| compound | space group | functional | result | experimental value |
|---|---|---|---|---|
| tetragonal ZrNi2Si3 | I4/mmm | DFT (r2SCAN) | calculated band gap 0.00 eV | - |
| rhombohedral Nb3N | R-3c | DFT (r2SCAN) | formation energy -0.72 eV atom⁻¹ | - |
| hexagonal MnF3 | P6/m | hybrid DFT (HSE06) | maximum local magnetic moment 3.27 μ_B; μ_0M 0.74 T | MnF3 (monoclinic, C2/c): ordered moment 4 μB (for Mn, 4.2 K) |
| (1 1 2)-oriented tetragonal ZrPd2Si2 surface | I4/mmm | DFT (r2SCAN) | work function 4.65 eV | - |
| GdAu2Sn | Fm-3m | DFT (r2SCAN) | formation energy -0.68 eV atom⁻¹ | - |
| hexagonal Pa3Os2RhP3 | P-6m2 | DFT (r2SCAN) | total magnetic moment per atom 0.00 μB/atom | - |
| orthorhombic VB4 | Immm | DFT (PBE) | volumetric mass density 3.98 g/cm³; E_coh 6.38 eV atom⁻¹; D(E_F) 0.33 per eV per atom | - |
| trigonal Tl2GeF6 | P-3m1 | PBE0 | calculated direct band gap 7.00 eV; volumetric mass density 6.43 g/cm³; energy above the lowest-energy combination of other phases 5 meV/atom | - |